Simulation summary

compound, case, method, remark, result
a-SiO₂ with a surface OH coverage of 4.1 per nm², "reaction O-[C5H13O2Si]* + MoCl5 → O-MoCl4* + [C5H13O2Si]Cl at a full inhibitor layer of trimethoxy(propyl)silane (bound by Si(nPr)(OMe)3 + H* → SiC5H13O2* + CH4O; 2.8 per nm²), less one molecule per cell,, 1.45 nm² cell", r2SCAN+rVV10, one patch of a glass that a learned potential made; the slab has a lower form, Bader charge of the reacting O atom at the transition state -1.53 e; Bader charge of the reacting Si atom at the transition state 3.09 e; Bader charge of the reacting Mo atom at the transition state 2.16 e; Bader charge of the reacting Cl atom at the transition state -0.57 e
a-Al₂O₃ with a surface OH coverage of 7.2 per nm², "reaction [CHO2]* + Mo(CO)6 → [CHO2]Mo(CO)5* + CO at a full inhibitor layer of HCOOH (bound by HCOOH + OH* → CHO2* + H2O; 4.5 per nm²), less one molecule per cell,, 1.11 nm² cell", r2SCAN+rVV10, an unconfirmed saddle; one patch of a glass that a learned potential made; the slab has a lower form, Bader charge of the reacting O atom at the transition state -1.24 e; Bader charge of the reacting Mo atom at the transition state 1.53 e; Bader charge of the reacting C atom at the transition state 1.16 e
a-HfO₂ with a surface OH coverage of 6.7 per nm², "reaction O-H* + HfCp(NMe2)3 → O-Hf(C5H5)(NMe2)2* + HNMe2 (HfCp(NMe2)3 = (cyclopentadienyl)tris(dimethylamido)hafnium) at a full inhibitor layer of hexanethiol (bound by HexSH + OH* → C6H13S* + H2O; 4.2 per nm²), less one molecule per cell,, 1.19 nm² cell", r2SCAN+rVV10, "a surface atom is drawn up, over an unknown barrier; an unconfirmed saddle; one patch of a glass that a learned potential made", Bader charge of the reacting O atom at the transition state -1.23 e; Bader charge of the reacting H atom at the transition state 0.55 e; Bader charge of the reacting Hf atom at the transition state 2.37 e; Bader charge of the reacting N atom at the transition state -1.24 e